DFT results

DFT-r2SCAN predicts that SnTiS$_2$Se$_2$ (space group #8) (remark: doubtful: it includes the strain energy of another functional's geometry) has a formation energy of -0.9 eV/atom. DFT-PBEsol gives InCu$_3$AuCo (space group #156) a volume of 14 Å³/atom. SevenNet-l3i5 (machine-learned potential) gives Ga$_2$Hf$_4$GeC (space group #164) (remark: without LO-TO splitting) a highest zone-center phonon of 470 cm-1. MACE-MPA-0 (machine-learned potential) gives ZnMn$_6$Ge (space group #187) a shear modulus (Hill average) of 60.75 GPa, a Young's modulus (Hill average) of 151.1 GPa, an elastic constant C11 of 198.0 GPa, an elastic constant C12 of 80.75 GPa, an elastic constant C13 of 26.40 GPa and an elastic constant C33 of 220.7 GPa. DFT-r2SCAN gives In$_2$Er$_2$La$_2$O (space group #139) a volume of 27 Å³/atom. PET-MAD-S 1.6 (machine-learned potential) gives Al$_8$Pd (space group #139) a formation energy of -0.2 eV/atom. MACE-MPA-0 (machine-learned potential) gives MnGe$_2$SSe$_2$ (space group #44) a formation energy of -0.3 eV/atom. GLLB-SC gives C18H12N2Te2 (space group C2) a computed band gap of 3.4 eV. DFT-PBEsol gives NiPdSi (space group #129) (remark: without LO-TO splitting) a highest zone-center phonon of 438 cm-1. DFT-r2SCAN predicts that ZnCu$_2$IrSc$_4$ (space group #166) has a density of states within about 0.2 eV of the Fermi level of 0.628 states/eV per atom. rev-vdW-DF2 predicts that Pb2HgS2Cl2 (space group C2/m) has a bulk modulus of 23 GPa. DFT-HSE06 gives AuCs$_4$H$_3$ (space group #69) (Fmmm site ordering) a density of 3.975 g/cm³, a mean distance to the nearest neighbour of 3.274 Å, a lattice constant a of 9.610 Å, a lattice constant b of 13.41 Å and a lattice constant c of 18.97 Å. DFT-HSE06 gives AuAgCs$_6$Se$_2$ (space group #187) a computed band gap of 2.2 eV. MS1 gives TiGe (space group #198) a density of states within about 0.2 eV of the Fermi level of 0.896 states/eV per atom. DFT-r2SCAN gives ordered HgSe$_{0.75}$Te$_{0.25}$ (space group #160) (+1% (0001) biaxial strain) a lattice constant a of 4.494 Å, a lattice constant c of 43.21 Å, a density of 7.693 g/cm³, a mean distance to the nearest neighbour of 2.704 Å, a shortest distance from Hg to its first shell of neighbours of 2.670 Å and a longest distance from Hg to its first shell of neighbours of 2.846 Å. AM05 gives GaPd$_6$Mg (space group #123) a density of states within about 0.2 eV of the Fermi level of 1.005 states/eV per atom.